Computed values

Q: What does transition-state theory on optB88-vdW//r2SCAN+rVV10 (no better than guessing on published processes) give for the initial uptake of Si2H6 with no inhibitor on Si(110), with one H on each top Si atom versus amorphous SiO2 with 4.1 OH per nm² (precursor at 10 Pa) (remark: r2SCAN+rVV10 missed its lab check on sticking probabilities; first steps on ideal surfaces, not a film's selectivity; one patch of a glass that a learned potential made; the slab has a lower form; this approach missed its lab check on selectivity)?
A: The log10 of the uptake rate on H-terminated Si(110) over that on SiO2 (400 °C) is -8.7, the log10 of the uptake rate on H-terminated Si(110) over that on SiO2 (500 °C) is -7.4 and the log10 of the uptake rate on H-terminated Si(110) over that on SiO2 (600 °C) is -6.4.